Simulation summary

monoclinic Sn2Al2Co (C2/m, no. 12) | DFT-PBEsol | near-Fermi-level density of states (DOS, window half-width ≈ 0.2 eV) 0.390 states/eV per atom
hexagonal GaSe (P63/mmc, no. 194) | r2SCAN+D3(BJ) | near-Fermi-level density of states (DOS, window half-width ≈ 0.2 eV) 0.344 states/eV per atom | average Fermi velocity 7.320 10⁵ m/s | energy difference ΔE with respect to the I4/mmm phase 120.3 meV atom⁻¹
Nb2ReSe4Te2 (P3m1) | DFT (LDA) | near-Fermi-level density of states (DOS, window half-width ≈ 0.2 eV) 0.893 states/eV per atom
cubic CoFe3N4 (P-43m, no. 215), (001) biaxial strain, ε = +1.5% | DFT-PBEsol | near-Fermi-level density of states (DOS, window half-width ≈ 0.2 eV) 0.545 states/eV per atom | energy difference ΔE with respect to the unstrained lattice 3.587 meV atom⁻¹ | average in-plane normal stress (+ tensile, − compressive) 4.219 GPa
tetragonal WTaN (P4/nmm, no. 129) | hybrid DFT (HSE06) | near-Fermi-level density of states (DOS, window half-width ≈ 0.2 eV) 0.189 states/eV per atom
NiAlF6 (R-3) | optB88-vdW | near-Fermi-level density of states (DOS, window half-width ≈ 0.2 eV) 0.668 states/eV per atom | spin polarization P close to the Fermi level 99.01 % | largest local spin magnetic moment μ_spin 0.860 μ_B
rhombohedral Ga2B3NP4 (R3m, no. 160) | revTPSS | near-Fermi-level density of states (DOS, window half-width ≈ 0.2 eV) 0.074 states/eV per atom
rhombohedral NiSbSn (R-3m, no. 166), (0001) biaxial strain, ε = -0.5% | DFT-PBEsol | near-Fermi-level density of states (DOS, window half-width ≈ 0.2 eV) 0.526 states/eV per atom | energy difference ΔE with respect to the unstrained lattice 0.067 meV atom⁻¹ | average in-plane normal stress (+ tensile, − compressive) -0.170 GPa
TiNiCu2 (P21/m), -1% biaxial strain in the (001) plane | hybrid DFT (HSE06) | near-Fermi-level density of states (DOS, window half-width ≈ 0.2 eV) 0.320 states/eV per atom | energy difference ΔE with respect to the unstrained lattice 2.152 meV atom⁻¹ | average in-plane normal stress (+ tensile, − compressive) -2.625 GPa
monoclinic FeZrScGe2 (C2/m, no. 12) | r2SCAN+rVV10 | near-Fermi-level density of states (DOS, window half-width ≈ 0.2 eV) 0.644 states/eV per atom
trigonal La2NaSe3 (P-3m1, no. 164) | BLYP | near-Fermi-level density of states (DOS, window half-width ≈ 0.2 eV) 0.401 states/eV per atom
orthorhombic NbZr (Pmm2, no. 25) | BEEF-vdW | near-Fermi-level density of states (DOS, window half-width ≈ 0.2 eV) 1.739 states/eV per atom
SnGe3C2 (P3m1) | LAK | near-Fermi-level density of states (DOS, window half-width ≈ 0.2 eV) 0.097 states/eV per atom
hexagonal PbAu (P63/mmc, no. 194), using the AuSn cell parameters | DFT-PBEsol | near-Fermi-level density of states (DOS, window half-width ≈ 0.2 eV) 0.298 states/eV per atom | average Fermi velocity 12.84 10⁵ m/s | isotropic shear modulus μ (Hill approximation) 19.40 GPa | polycrystalline Young's modulus (Hill) 55.22 GPa | c11 131.8 GPa | c12 119.8 GPa
CuInSn (R3m) | DFT (r2SCAN) | near-Fermi-level density of states (DOS, window half-width ≈ 0.2 eV) 0.400 states/eV per atom | average Fermi velocity 11.01 10⁵ m/s
trigonal PtNbSTe3 (P3m1, no. 156) | optPBE-vdW | near-Fermi-level density of states (DOS, window half-width ≈ 0.2 eV) 0.768 states/eV per atom
monoclinic CdZr4 (C2/m, no. 12) | DFT-PBEsol | near-Fermi-level density of states (DOS, window half-width ≈ 0.2 eV) 1.064 states/eV per atom
YFeO3 (Imma) | BEEF-vdW | near-Fermi-level density of states (DOS, window half-width ≈ 0.2 eV) 0.657 states/eV per atom | spin polarization P close to the Fermi level -52.25 % | largest local spin magnetic moment μ_spin 3.282 μ_B
hexagonal Au2Ca (P6/mmm, no. 191) | hybrid DFT (HSE06) | near-Fermi-level density of states (DOS, window half-width ≈ 0.2 eV) 0.266 states/eV per atom
hexagonal GaNi2Ca (P63/mmc, no. 194), using the LaNi2Ga cell parameters | DFT (r2SCAN) | near-Fermi-level density of states (DOS, window half-width ≈ 0.2 eV) 0.620 states/eV per atom
trigonal In2GeSTe2 (P3m1, no. 156) | r2SCAN+SOC | near-Fermi-level density of states (DOS, window half-width ≈ 0.2 eV) 0.266 states/eV per atom
WMoIr2Ru4 (Amm2) | optB88-vdW | near-Fermi-level density of states (DOS, window half-width ≈ 0.2 eV) 0.671 states/eV per atom
tetragonal SiTe2 (I4/mcm, no. 140), 1.5 GPa | BEEF-vdW | near-Fermi-level density of states (DOS, window half-width ≈ 0.2 eV) 0.368 states/eV per atom
trigonal Co2ZrSb2 (P-3m1, no. 164), 1.5 GPa | DFT-PBEsol | near-Fermi-level density of states (DOS, window half-width ≈ 0.2 eV) 0.770 states/eV per atom